Simulation summary

With DFT-PBEsol, we obtain for hexagonal Ba2TlPCl2 (P-6m2, hexagonal) (+4.5% biaxial strain in the (0001) plane) an energy relative to the unstrained cell of 22.91 meV/atom and a mean in-plane stress, positive in tension of 2.439 GPa.

Calculations on CaCrMoO6 (Cm) with DFT-PBEsol yield a lattice constant a of 10.42 Å, a lattice constant b of 3.787 Å, a lattice constant c of 6.970 Å, a density of 3.535 g/cm³, a mean distance to the nearest neighbour of 1.817 Å and a β of the conventional cell of 104.0 °.

Calculations on Zr2NbSb (P4/mmm) with DFT (r2SCAN) yield a volume of 21.1 Å³/atom.

Calculations on La2PAs (P4/mmm) with r2SCAN-L yield an energy of formation of -1.77 eV/atom.

Calculations on monoclinic Pb2Cd2SSe3 (Cm, monoclinic) with MACE-MPA-0 (machine-learned potential) (remark: without LO-TO splitting) yield a top optical phonon of 180 cm-1.

With DFT (r2SCAN), we obtain for In5GaTe8 (I-4) (-3% uniaxial strain along [001]) a mean transverse strain of 0.946 %.

Calculations on hexagonal Pd-Pt compound Pd5Pt (P-62m, hexagonal) with RPA@r2SCAN yield an energy of formation of 0.01 eV/atom.

With revTPSS, we obtain for Al2Ti2O7 (C2/c) (remark: doubtful: it includes the strain energy of another functional's geometry) an energy of formation of -2.93 eV/atom.

With PET-OMat-S (machine-learned potential), we obtain for Nb3VCo2Si4 (C2) (remark: without LO-TO splitting) a top optical phonon of 487 cm-1.

Calculations on rhombohedral V-W-Mo compound V2WMo2 (R-3m, rhombohedral) with PET-OMat-S (machine-learned potential) yield a volume of 14.9 Å³/atom.

Calculations on Sr3Al3Ge2TaO14 (P321) (on the lattice of Sr3Ga3Ge2TaO14) with HSE06+BSE yield a binding energy of the lowest direct exciton of 1.076 eV, an energy of the lowest bright exciton of 4.681 eV and a refractive index at 589 nm with excitons of 1.873.

With SevenNet-l3i5 (machine-learned potential), we obtain for monoclinic Ca-Mg-In compound Ca3MgIn16 (Pm, monoclinic) (remark: doubtful: it relaxed to a cell whose proportions differ from the given one's by over 8%) an energy of formation of -0.17 eV/atom.